First-principles data

| Formula | System | Theory | Force pulling the Ti back (at 117.3 fs) [eV/Å] | Force pulling the Ti back (at 153.79 fs) [eV/Å] | Force pulling the Ti back (at 198.7 fs) [eV/Å] |
|---|---|---|---|---|---|
| initially bare TiN(100) with 11.2 O_N substitutions per nm² | recoil ejection of Ti from the surface, T = 0 K, cell area A = 0.71 nm², E_recoil = 5.955 eV, outward and ⊥ surface, Ti bound to 5 substrate O atoms, height −0.88 Å relative to the topmost atom, single trajectory | r2SCAN molecular dynamics | 0.69 | 0.30 | 0.26 |